Computed values

HSE06 run on 4H-silicon carbide, vanadium atom occupying a Si lattice site next to a F atom occupying a C lattice site, 4H polytype, charge 0, spin 1, on the hexagonal site of Si and the quasi-cubic site of C, about Cs symmetry, nucleus: Si with 4 C at 1.85 to 1.91 Å, 3.07 Å from the atom with the most spin, mean of 2 alike finished: atomic spin population (Voronoi partitioning) = 0.009 electrons, l = 0 projected spin population in the atom's PAW sphere = 0.003 electrons, p-projected spin magnetization within the atom's PAW sphere = 0.004 electrons
r²SCAN on HSE06 geometries run on baddeleyite-type hafnium oxide, Y atom occupying a Hf lattice site next to a Ta atom occupying a Hf lattice site, charge +1, spin 1/2, about C1 symmetry, nucleus: Ta with 7 O at 1.90 to 2.20 Å, part of the defect, 3.71 Å from the atom with the most spin finished: atomic spin population (Voronoi partitioning) = -0.002 electrons